## β-phase ZrF4(100), ligand transfer F* + SiCl(CH3)3 → Cl* + SiF(CH3)3, which hands Cl to a top Zr atom (originally bonded to 6 F), 1.54 nm² cell
transition-state theory on ωB97M-V//r2SCAN+rVV10 results
remark: r2SCAN+rVV10 missed its lab check on barriers; a lower path may exist
log10 of the rate constant of crossing the barrier in s⁻¹ (from the adsorbed state, 150 °C): 0.6
log10 of the rate constant of crossing the barrier in s⁻¹ (from the adsorbed state, 250 °C): 2.9
log10 of the rate constant of crossing the barrier in s⁻¹ (from the adsorbed state, 350 °C): 4.4

## SiH(NMe2)3 adsorbed on TiN(111), with a full layer of O in the places of the next N, coverage 1.08 per nm², reacted: its Si on 1 O, rearranged, and in the adsorbate 1 Si-H bond opened and 1 N-H bond formed
r2SCAN+rVV10 results
remark: not checked against measurements; an idealized termination; other products may be lower
reactive adsorption energy from the gas (negative if exothermic): -1.99 eV

## Ru(0001) with 25% of its top-layer atoms replaced by Bi
DFT (PBEsol) results
remark: the clean slab's structure differs between functionals; the added element's arrangement is assumed
work function: 4.2 eV

## amorphous Ta2N with one Ta atom replaced by Ru, mean over sites
RPBE on r2SCAN geometries results
remark: not checked against measurements; a learned potential made the glass; some hops differ from the host atom's; only 2 sites gave a value; sites were chosen for an easy hop of the host's atom
binding energy to a neighbouring Ta vacancy (positive if they attract): -0.10 eV
activation energy of the vacancy hop relative to Ta's own (barrier difference less binding): -0.14 eV

## (111)-oriented CoSi2 with a bare surface ending in the atomic planes Si, Co, Si, Cl atom (bonded to Si and Co of the surface) of reacted WCl5 (split into Cl2W (on Co and Si), 2 × Cl (on Si) and Cl (on Co and Si)), coverage 0.91 per nm²
r2SCAN ΔSCF on r2SCAN+rVV10 geometries results
remark: its lab check passed, but had no case like this; other products may be lower
core-level Cl 2p3/2 binding energy (from the Fermi level, calibrated to one measured line): 198.62 eV

## trivalent carbon defect bonded to three silicon atoms near the interface of SiO2 on the polar faces of 4H-SiC, 0.8 Å into the 4H-SiC from interface 2, the C face, (000-1), of 4H-SiC against SiO2, total charge 0, reaction: C-H + HF → C-F + H2
r2SCAN+rVV10 results
remark: one path at one site in one model; not checked against measurements
forward barrier: 5.20 eV
reverse barrier: 3.01 eV
reaction energy (final less initial state): 2.19 eV

## wurtzite AlN alloyed with Ca and Ti at 8.33% and 8.33% of the cation sites, respectively, (0001) film at +1% biaxial strain, one quasi-random Al40Ca4Ti4N48 cell
DFT (PBEsol) results
remark: the same calculation in r2SCAN+rVV10 missed its lab check
optical permittivity perpendicular to c: 5.17
optical permittivity along c: 5.50

## bare NiSi(010), in the setting Pnma, whose b is the shortest axis, Ti atom (bonded to 4 Cl, and to Si of the surface) of intact adsorbed TiCl4, coverage 0.89 per nm²
RPBE ΔSCF on r2SCAN+rVV10 geometries results
remark: not checked against measurements; the thin slab distorts; the surface is metastable, as it has a lower form; may be in another magnetic state; at best metastable, as a reacted form is lower; less sure for a transition metal in a compound
core-level Ti 2p3/2 binding-energy shift (relative to Ti bonded to 4 Cl in gaseous TiCl4, after adding the adsorbate-free surface's work function): -5.89 eV

## gas-phase ligand-exchange TS for MoF5 + BH3 → MoHF4 + BH2F, doublet path, step 2 of 2
ωB97X-D3(BJ) results
Mo-F distance (bond that the reaction breaks): 2.66 Å
Mo-F Mayer bond order (bond that the reaction breaks): 0.12
B-H distance (bond that the reaction breaks): 2.20 Å
B-H Mayer bond order (bond that the reaction breaks): 0.04
Mo-H distance (bond that the reaction forms): 1.67 Å
Mo-H Mayer bond order (bond that the reaction forms): 0.92

## amorphous Si3N4 with 4.3 F and 4.3 NH per nm², etch step (*N)2SiF2 + CF4(g) → (*N)SiF3 + *N(CF3) (CF4 breaking the Si-N back bond; once the site has reacted with 1 HF), at the Si that starts bonded to F at 1.58, F at 1.58, N at 1.72 and N at 1.74 Å, whose 1.72 Å bond breaks, 1.16 nm² cell
rev-vdW-DF2//r2SCAN+rVV10 results
remark: not checked against measurements; one patch of a glass that a learned potential made; one site of one small amorphous model; the surface is metastable, as it has a lower form
adsorption energy before reaction (negative if bound): -0.27 eV

## gas-phase electron-impact dissociative ionization BeS + e⁻ → Be⁺ + S + 2e⁻
CCSD(T)//ωB97X-D3(BJ) results
remark: not checked against measurements
thermochemical threshold energy at 0 K: 12.47 eV

## CHCHNH2* on Si-terminated NiSi2(111)
rev-vdW-DF2 results
remark: this method missed its lab check
formation energy (against CH4(g), NH3(g) and H2(g)): 2.11 eV

## dried a-SiO2 with strained, exposed Si atoms and 1.4 free OH groups per nm², C atom (bonded to H, 2 C and Hf; one of 8 alike) of intact adsorbed Hf(MeCp)2Me(OMe), coverage 0.69 per nm²
PBEsol ΔSCF on r2SCAN+rVV10 geometries results
remark: not checked against measurements; one small patch, and a learned potential made the glass; the surface is metastable, as it has a lower form
core-level C 1s binding-energy shift (relative to C bonded to H, 2 C and Hf in gaseous Hf(MeCp)2Me(OMe), 1.41, 1.42 and 2.53 Å from its heavy neighbours): -0.10 eV

## h-BN-like AlN with 4.17% La substitution on the cation sublattice, layers constrained to be planar, stress-free, one quasi-random Al46La2N48 cell
r2SCAN meta-GGA results
remark: not checked against measurements
lattice constant a: 3.329 Å
lattice constant c: 4.254 Å

## Mo(NH2)Br4* → MoBr4* + NH2* on the Mo/N-terminated β-Mo2N(001) surface
r2SCAN+rVV10//rev-vdW-DF2 results
remark: this method puts whole depositions too far uphill; may include the slab's own magnetism
reaction energy (each species adsorbed separately): -0.51 eV

## wurtzite GaN alloyed with Li and Ta at 12.5% and 12.5% of the cation sites, respectively, stress-free, one quasi-random Ga36Li6Ta6N48 cell
r2SCAN meta-GGA results
remark: not checked against measurements
static permittivity perpendicular to c (at fixed strain): 11.64
static permittivity along c (at fixed strain): 22.78

## wurtzite CoO(0001) with 5.7 bridging OH per nm² (a model of cobalt's native oxide), reaction [C6H5N]H* + HfCl4 → [C6H5N]HfCl3* + HCl at a full inhibitor layer of aniline (bound by aniline + OH* → C6H6N* + H2O; 3.6 per nm²), 1.40 nm² cell
r2SCAN+rVV10 results
remark: not checked against measurements; other bonds change too
reaction energy (from the separated reactants to the separated products): 1.58 eV

## cubic InP [F-43m, No. 216], in uniaxial strain normal to (100), lateral lattice held
r2SCAN meta-GGA results
true tensile stress (at 1.2% tensile strain): 1.17 GPa
true tensile stress (at 3% tensile strain): 2.85 GPa
true tensile stress (at 6% tensile strain): 5.50 GPa
true tensile stress (at 9% tensile strain): 7.93 GPa
true tensile stress (at 12% tensile strain): 10.1 GPa
true tensile stress (at 15% tensile strain): 12.1 GPa

## bare W(110), reaction HfCl4 → HfCl3* + Cl* at a full inhibitor layer of butyl(dimethylamino)dimethylsilane (bound by SiMe2(nBu)(NMe2) → SiC8H20N* + ½ H2; 2.0 per nm²), 1.48 nm² cell, gas at 10 Pa
transition-state theory on rev-vdW-DF2//r2SCAN+rVV10 results
remark: not checked against measurements; from a constrained structure, not a true saddle; the inhibitors move aside, over an unknown barrier; the product can fall back, so it assumes a further step that takes 1 s; the top may be a constrained point on the way into the layer; with estimated vibrations
log10 of the net rate per site in s⁻¹, ignoring competing reactions (150 °C): 1.6
log10 of the net rate per site in s⁻¹, ignoring competing reactions (250 °C): -1.4
log10 of the net rate per site in s⁻¹, ignoring competing reactions (350 °C): -3.4

## amorphous indium zinc oxide with an atomic In:Zn ratio of 1:3, O atom (bonded to 2 In and 2 Zn; 3.98 Å from the defect) at an O vacancy (charge +2; the missing O was bonded to 4 In; nearest metals In at 2.2 Å, In at 2.5 Å, In at 2.6 Å, In at 2.6 Å and Zn at 2.9 Å)
HSE06 on r2SCAN geometries results
remark: such values missed their lab check; a learned potential made the glass
quadrupole coupling C_Q of ¹⁷O: 3.23 MHz

## H-terminated Si(110) (one H per top-layer Si atom), surface Si atom (bonded to H and 3 Si; level with the surface's top heavy atom; one of 12 alike)
PBEsol ΔSCF on r2SCAN+rVV10 geometries results
core-level Si 2p3/2 binding energy (from the vacuum level, calibrated to one measured line): 104.23 eV
core-level Si 2p3/2 binding-energy shift (relative to the substrate's own line): 0.20 eV

## one added water molecule (whole or as two hydroxyls) in amorphous In-Ga oxide (In:Ga = 1:1), at a site beside a void where it rests at charge 0 as two hydroxyls, with O bonded to Ga at 1.86 Å, In at 2.05 Å, and O bonded to In at 2.12 Å, In at 2.17 Å, Fermi level at the conduction band minimum, against water vapour
HSE06 (relaxed in HSE06) results
remark: a learned potential made the glass; not checked against measurements, and a related check on crystals missed; without dispersion; one site in one model; includes a lasting rearrangement of the glass
formation energy (charge 0): -1.13 eV

## reduced-density amorphous InGaZnO4 (ρ = 5.53 g cm⁻³), Ga atom (bonded to 4 O at 1.83 to 1.94 Å), defect-free, quenched sample 3
r2SCAN meta-GGA results
remark: such values missed their lab check; a learned potential made the glass
quadrupole coupling C_Q of ⁷¹Ga: 22.7 MHz
field-gradient asymmetry η: 0.61

## aqueous [PdCl(OH)(H2O)2], square planar, singlet
ωB97M-V/SMD//B3LYP-D4 with no outer waters results
intrinsic atomic orbital charge on Pd: 0.89 e
intrinsic atomic orbital charge on the Cl ligand: -0.61 e
mean intrinsic atomic orbital charge per water ligand: 0.15 e
intrinsic atomic orbital charge on the hydroxide ligand: -0.58 e
intrinsic atomic orbital charge on the most positive H: 0.443 e